Simulation summary

Formula; Space group; Case; Method; Result
cubic Na2PdH6; Fm-3m; +1% axial strain in the [001] direction; r2SCAN; "lowest zone-center optical phonon frequency (negative if imaginary) 139.7 cm^-1; mean clamped-ion dielectric constant 3.291; direction-averaged n(0) 1.814; double refraction (ne − no) -0.001"
rhombohedral RbScSe2; R-3m; -; r2SCAN+D3(BJ)-ATM; calculated band-gap energy 1.7 eV